Computed values

* Ru2IrCo (space group P-6m2): SevenNet-l3i5 (machine-learned potential) volume per atom 14 Å³/atom
* GeHf₃O₈ (space group P2/m), neutral vacancy on the Hf sublattice (site 1 of 2), 24-atom supercell: MS-PBEl (remark: doubtful) calculated largest energy gap near the Fermi level 1.865 eV
* C₂In₁₂NP₃ (space group P1): r2SCAN volume per atom 21 Å³/atom
* Ba₂Ga₂Pd, (001) surface slab, ≈11-Å-thick layer with the outermost Ga substituted by In, indices in the ordered crystal's lattice basis: HSE06 calculated energy gap 0.0 eV